DFT results

Compound & Space group & Case & Theory & Remark & Result \\
\hline
gas-phase reaction HfCl4 + Si(CH3)(OSiH3)3 → Hf(CH3)Cl3 + SiCl(OSiH3)3 & - & second reactant: a molecular model of a methyl; surface modeled: a low-k organosilicate & ωB97M-V//ωB97X-D3(BJ) & another of the model's groups binds in the highest saddle, which may lie too low & Eckart transmission coefficient for the highest-energy transition state at 100 °C 1; Eckart transmission coefficient for the highest-energy transition state at 200 °C 1; Eckart transmission coefficient for the highest-energy transition state at 300 °C 1; Eckart transmission coefficient for the highest-energy transition state at 400 °C 1 \\
h-BN-like AlN with 8.33% Gd substitution on the cation sublattice, layers constrained to be planar & - & film constrained in plane to the (0001) net of the wurtzite phase, equibiaxial strain -2%, alloy modeled by one Al$_{44}$Gd$_{4}$N$_{48}$ SQS & r2SCAN+rVV10 & - & Q$_{Bader}$(Al), mean 2.52 e; Q$_{Bader}$(Gd), mean 1.83 e; Q$_{Bader}$(N), mean -2.46 e \\
L12 zirconium trialuminide & Pm-3m, No. 221 & r2SCAN-relaxed structure & r2SCAN + Boltzmann transport with a constant mean free path & not checked against measurements & transverse ordinary magnetoresistance Δρ/ρ$_{0}$ (three-axis mean, B × mean free path = 100 T·nm) 1.0 %; transverse ordinary magnetoresistance Δρ/ρ$_{0}$ (three-axis mean, B × mean free path = 1000 T·nm) 32 %; longitudinal orbital magnetoresistance Δρ/ρ at Bℓ = 100 T nm, averaged over three axes 0.59 %; longitudinal orbital magnetoresistance Δρ/ρ at Bℓ = 1000 T nm, averaged over three axes 12 % \\
gaseous GaBr2 & - & name: gallium dibromide & PBE0-D3(BJ)//ωB97X-D3(BJ) & not checked against measurements & vertical IP 8.88 eV; adiabatic ionisation potential (AIP) 7.86 eV; EA (vertical) 2.39 eV; EA (adiabatic) 3.03 eV; anion vertical detachment energy 3.52 eV \\
the reaction N2* → 2 N* on Mo(110) precovered with 23.2 B per nm² & - & 1.12 nm² cell & RPBE//rev-vdW-DF2 & the reactant is unbound in this method, so this means little & activation energy (E$_{a}$) relative to the adsorbed reactant state 0.17 eV \\
F on O's site in amorphous InGaZnO4 of low density (5.53 g/cm³) & - & Fermi level at the conduction band minimum, against ½F2 and ½O2 & DD-PBE0 & a learned potential made the glass; not checked against measurements; some of its traps are shallow in r2SCAN, and may ionise in a larger cell & σ of the defect formation energy E^f over all sampled sites for q = -1 0.52 eV \\
bare C54-TiSi2(001) & - & reaction AcOH → OAc* + H* (by O-H scission, with further changes of bonds; AcOH = acetic acid), 1.57 nm² cell & rev-vdW-DF2//r2SCAN+rVV10 & r2SCAN+rVV10 missed its lab check on barriers; its electronic state is in doubt; other bonds change too; the slab has a lower form & transition-state energy relative to the separated reactants -1.25 eV \\
monoclinic zirconia & - & $\mathrm{N_{i}}$ center, charge -2, spin 1/2, about C1 symmetry, nucleus: N with 3 Zr at 2.12 to 2.18 Å and 2 O at 2.20 to 2.42 Å, part of the defect and with the most spin & HSE06 hybrid DFT & this charge is never the stable one & ¹⁴N A-tensor eigenvalue of smallest magnitude -13.8 MHz; principal component of A(¹⁴N) with the second-largest magnitude -14.7 MHz; principal ¹⁴N hyperfine coupling constant of largest magnitude 89.4 MHz; core-polarization contribution to the ¹⁴N isotropic hyperfine coupling constant -36.2 MHz \\
cubic RuSi (ruthenium monosilicide) & Pm-3m, No. 221 & $\mathrm{Si_{i}}$ center, interstitial void site, not a split interstitial, lowest-energy configuration found & r2SCAN meta-GGA & - & Ω$_{rel}$ (supercell size: 108 sites) 24.8 Å³ \\
gas-phase DEA channel V(SH)$_{3}$ + e⁻ → V(SH)$_{2}$ + SH⁻ & - & - & ωB97M-V//ωB97X-D3(BJ) & not checked against measurements & thermochemical threshold E$_{th}$(0 K) 0.46 eV \\
BH$_{2}$OH* dissociation into BH$_{2}$* and OH* on Ru(0001) & - & - & harmonic transition-state theory on r2SCAN+rVV10//rev-vdW-DF2 & the same calculation in rev-vdW-DF2 missed its lab check on barriers & log10 k$_{f}$(200 °C) in s⁻¹ -2.1; log10 k$_{f}$(300 °C) in s⁻¹ 0.6; log10 k$_{f}$(400 °C) in s⁻¹ 2.5; log10 of the backward rate constant in site⁻¹ s⁻¹ at 300 °C and unit coverages 6.3; log10 of the reaction probability per incident gas molecule at 300 °C 0.0 \\
the aqueous cleavage of the Si-H bond of Si(OSiH3)3-H (a cluster model of silicon's native oxide) by HF & - & 3 further explicit waters, etchant at 1 mol/L, associative path & ωB97M-V/SMD//B3LYP-D4 & this method missed its lab check; the change with temperature is unreliable & Gibbs free energy of activation ΔG‡ at 80 °C for the greatest climb from the reactants or any previously reached minimum 94.2 kJ mol⁻¹; log10 of the Eyring rate constant per bond (s⁻¹) at 80 °C and 1 M etchant -1.1 \\